an O vacancy with 2 N in place of 2 O beside it near the interface of orthorhombic Hf0.5Zr0.5O2(100) on amorphous SiO2, 0.7 Å into the orthorhombic Hf0.5Zr0.5O2 from interface 1 by DFT-r2SCAN (remark: one site in one model; a lower state of another sort isn't counted; involves a charge at which two N have bonded as N2 or its anion; the defect moves or rebonds away from this site; includes a wider rearrangement of the stack; not checked against measurements) -> passivation reaction energy (negative if exothermic) exchanging atoms with N2 molecules and O2 molecules (Fermi level at mid-gap of orthorhombic Hf0.5Zr0.5O2) 6.68 eV
pristine In0.5Ga0.5As(110), etch step *AsH2 + *AsH → *As + AsH3(g) (AsH3 forming from AsH2 and a neighbouring AsH; once the site has reacted with 3 HBr), 1.46 nm² cell by rev-vdW-DF2//r²SCAN+rVV10 (remark: not checked against measurements; a higher saddle may lie on the way; the alloy is an ordered stand-in; the initial surface may have a lower form; the product's form varies between like surfaces) -> reverse activation barrier with respect to the adsorbed final state 0.77 eV
an extra Nb atom in amorphous Ni55W45, relaxed from the largest voids, mean over sites by PBEsol on r²SCAN geometries (remark: not checked against measurements; a learned potential made the glass; other atoms move most in some hops) -> solution energy at the transition state of the lowest-barrier hop (bulk Nb reference) 2.77 eV
bare Ru(0001), ordered monolayer of the sulfonic acid C6H6O3S (R-SO3H → RSO3* + ½ H2, R = phenyl) by r²SCAN+rVV10 on rev-vdW-DF2 geometries (remark: not checked against measurements; a small difference, which magnifies errors) -> grafting energy per additional molecule between grafting densities of 3.17 and 3.97 nm⁻² (negative = favourable) -3.0 eV, grafting energy per additional molecule between grafting densities of 3.97 and 4.54 nm⁻² (negative = favourable) -3.0 eV
In-Zn-O in the amorphous phase (In:Zn at. ratio 1:3), Zn atom (with a share of the trapped electrons; neighbours O at 1.98, 2.01 and 2.08 Å; nearest metal In at 2.68 Å; 1.86 Å from the defect) at an O vacancy holding one H (charge -1; as H on metal; the missing O was bonded to 1 In and 3 Zn; nearest metals Zn at 1.9 Å, Zn at 2.0 Å, Zn at 2.1 Å, In at 2.2 Å and Zn at 3.1 Å) by DFT-r2SCAN (remark: a learned potential made the glass; it may ionize in a larger cell; metals trap two of the electrons, and in HSE06 such forms are almost never as stable as charge +1) -> change in s-orbital occupation in the atomic sphere relative to the same atom in the defect-free structure 0.08
Ge, indium at a substitutional site next to interstitial fluorine, at the measured lattice, charge 0, atom: F with 1 Ge at 1.85 Å and 1 In at 2.14 Å, part of the defect by DFT-r2SCAN -> ground-state Bader charge of F -0.77 e
low quartz (SiO2), hafnium at the silicon position next to zirconium at the silicon position, charge +1, spin 1/2, about C1 symmetry, nucleus: Hf with 4 O at 1.90 to 2.08 Å, part of the defect, 2.08 Å from the atom with the most spin by r²SCAN on HSE06 geometries -> spin-up minus spin-down electron count in the atom's Voronoi cell -0.006 electrons
cubic W in Im-3m, pair of O atoms occupying interstitial sites, 108-site supercell, 2.11 Å apart, sharing 2 host neighbours, each O beside 4 W by DFT-r2SCAN (remark: not checked against measurements; the interaction reaches far, so further shells and periodic images may matter) -> Eb (positive if bound) 0.768 eV
trigonal HfS2 in P-3m1, 1T polytype, in tension along [10-10], other stresses relaxed by rev-vdW-DF2 (remark: not checked against measurements; in r2SCAN+rVV10 an instability sets in before the peak) -> critical engineering strain εc at peak tensile stress 22.5 %
amorphous In-Zn oxide (In:Zn = 2:1), In atom (neighbours O at 2.17, 2.18, 2.20, 2.24 and 2.27 Å; H at 1.84 Å; nearest metal In at 3.22 Å; 1.84 Å from the defect) at interstitial H (charge -1; as H on metal; nearest metals In at 1.8 Å, In at 2.0 Å, Zn at 2.9 Å, Zn at 3.1 Å and In at 3.4 Å) by DFT-r2SCAN (remark: not checked against measurements; a learned potential made the glass; usually not the lowest form at this charge; without the cell's charged background, about 0.2 eV higher per unit of positive charge; with the core hole its sign may differ) -> ΔEB(In 1s, initial state) with respect to the pristine-film In average -0.09 eV, In 1s binding energy shift in the initial-state approximation, relative to the same atom without the defect -0.19 eV
amorphous Ga-Sn oxide (Ga:Sn = 1:1) by DFT-r2SCAN (remark: a learned potential made the glass) -> Sn–O bond length (mean) 2.081 Å
diffusion of Al along the boundary of a Σ7 (321)[-111] symmetric tilt bicrystal of fcc Cu by DFT-PBEsol (remark: the same calculation in r2SCAN missed its lab check) -> relative energy of substitutional Al, referenced to the most stable Al state there 0.00 eV, substitutional aluminum–copper vacancy pair energy relative to the most stable aluminum state there 0.33 eV, energy of interstitial or interstitialcy Al above the most favourable Al configuration there 0.56 eV